Computed values

According to r2SCAN-D4//ωB97X-D3(BJ), the gas-phase dissociation SnMe3(NH2) → SnMe2(NH2) + CH3 (remark: not checked against measurements) has a bond cleavage energy at 0 K of 2.53 eV.
According to B2GP-PLYP-D3(BJ)//ωB97X-D3(BJ), the gas-phase bond fission of PH$_{2}$I yielding PH$_{2}$ + I (remark: not checked against measurements) has a bond cleavage energy at 0 K of 2.07 eV.
At the CCSD(T)//ωB97X-D3(BJ) level, the gas-phase bond fission of CH$_{2}$ClBr yielding CHClBr + H (remark: not checked against measurements) shows a bond cleavage energy at 0 K of 4.10 eV.
At the ωB97M-V//ωB97X-D3(BJ) level, the gas-phase dissociation TeCl(OMe) → TeCl + OCH3 (remark: not checked against measurements) shows a bond cleavage energy at 0 K of 2.13 eV.
According to ωB97M-V//ωB97X-D3(BJ), the gas-phase bond fission of PCl$_{3}$ yielding PCl$_{2}$ + Cl (remark: not checked against measurements) has a bond cleavage energy at 0 K of 3.32 eV.
At the CCSD(T)//ωB97X-D3(BJ) level, the gas-phase bond fission of MnBr$_{2}$ yielding MnBr + Br (remark: not checked against measurements) shows a bond cleavage energy at 0 K of 3.90 eV.
At the r2SCAN-D4//ωB97X-D3(BJ) level, the gas-phase bond fission of MnBr$_{3}$ yielding MnBr$_{2}$ + Br (remark: not checked against measurements) shows a bond cleavage energy at 0 K of 1.74 eV.
At the CCSD(T)//ωB97X-D3(BJ) level, the gas-phase dissociation nBuNH2 → nPr + CH2NH2 (parent molecule: butylamine) (remark: not checked against measurements) shows a bond cleavage energy at 0 K of 3.47 eV.
According to r2SCAN-D4//ωB97X-D3(BJ), the gas-phase bond fission of LuI$_{2}$ yielding LuI + I (remark: not checked against measurements) has a bond cleavage energy at 0 K of 3.47 eV.
At the B2GP-PLYP-D3(BJ)//ωB97X-D3(BJ) level, the gas-phase dissociation Ta(NH2)5 → Ta(NH2)4 + NH2 (remark: not checked against measurements) shows a bond cleavage energy at 0 K of 3.65 eV.
According to ωB97M-V//ωB97X-D3(BJ), the gas-phase dissociation InCl3(py) → InCl2(py) + Cl (py: pyridine) (remark: not checked against measurements) has a bond cleavage energy at 0 K of 4.06 eV.
At the B2GP-PLYP-D3(BJ)//ωB97X-D3(BJ) level, the gas-phase dissociation ZnCl(NMe2) → Zn(NMe2) + Cl (remark: not checked against measurements) shows a bond cleavage energy at 0 K of 4.53 eV.
According to ωB97M-V//ωB97X-D3(BJ), the gas-phase dissociation Ga(acac)2 → Ga(acac) + acac (acac: acetylacetonato) (remark: not checked against measurements) has a bond cleavage energy at 0 K of 1.80 eV.
At the B2GP-PLYP-D3(BJ)//ωB97X-D3(BJ) level, the gas-phase dissociation Mo(EtCp)(CO)2 → Mo(CO)2 + EtCp (remark: not checked against measurements; a ground state's spin is unsure) shows a bond cleavage energy at 0 K of 4.66 eV.
According to CCSD(T)//ωB97X-D3(BJ), the gas-phase dissociation MoEtCl → MoCl + C2H5 (remark: not checked against measurements) has a bond cleavage energy at 0 K of 2.56 eV.
According to B2GP-PLYP-D3(BJ)//ωB97X-D3(BJ), the gas-phase dissociation Sn(tBu)(NMe2)3 → Sn(NMe2)3 + tBu (remark: not checked against measurements) has a bond cleavage energy at 0 K of 2.24 eV.